Task: estimate the CCSD(T)//PBE0-D3(BJ) result for the gas-phase reaction CH3CH(CH3)NHCCH → CH3CHCH2 + CHCNH2 (remark: not checked against measurements).
Answer: ΔH_rxn at 298 K 78.0 kJ mol⁻¹

Q: What does r2SCAN+rVV10 give for the band of the O-H stretch of hydrogen-bonded OH bonded to Si (the lower in wavenumber of 2 such; one mode per cell) at the reacting site after the step O-H* + Hf(MeCp)2Me(OMe) → O-Hf(MeCp)2(OMe)* + CH4 on α-cristobalite SiO₂(101) surface with 4.9 single silanol groups per nm² (1.6 nm² supercell) (remark: not checked against measurements; the product may have lower forms)?
A: The absolute IR intensity A per cell (E-field perpendicular to the surface) is 53 km/mol.

Q: What does rev-vdW-DF2//r2SCAN+rVV10 give for the reaction AsH2C(CH3)3(g) → AsHC(CH3)3* + H* (dissociative adsorption) at two top atoms that surface each other across a trough (bare Si and bare Si) on Si(110) surface with its remaining dangling bonds terminated by H (surface cell area 1.25 nm²) (remark: not checked against measurements)?
A: The E(product) − E(separated reactants) is -2.63 eV.

Q: What does PBEsol on HSE06 geometries give for Ruᵢ in monoclinic HfO₂ (charge -1, spin 1/2, about C1 symmetry, nucleus: O with 4 Hf at 2.18 to 2.32 Å and 1 Ru at 2.28 Å, 2.28 Å from the atom with the most spin) (remark: this charge is never the stable one)?
A: The ¹⁷O Fermi contact term is -74.5 MHz, the A_dip(¹⁷O) (A∥ = A_iso + 2A_dip) is -13.2 MHz, the ¹⁷O CQ is -1.98 MHz and the net spin within the atom's Voronoi cell is 0.092 electrons.